DFT results

Task: estimate the ωB97M(2) with measured sublimation enthalpies and rev-vdW-DF2's formation energy of the solid result for the reaction ScCp3(g) + 5/4 SiH3Cl(g) → ScSi(s) + 3 CpH(g) + 1/4 SiHCl3(g) + 1/2 HCl(g) (remark: the same calculation in ωB97M-V missed its lab check).
Answer: 298 K reaction enthalpy 1.94 eV

Q: What does ωB97M-V with measured sublimation enthalpies and rev-vdW-DF2's formation energy of the solid give for the reaction TaH3Cp2(g) + 2/3 Si3H8(g) → TaSi2(s) + 2 CpH(g) + 19/6 H2(g) (remark: this method missed its lab check)?
A: The 298 K reaction enthalpy is -0.87 eV.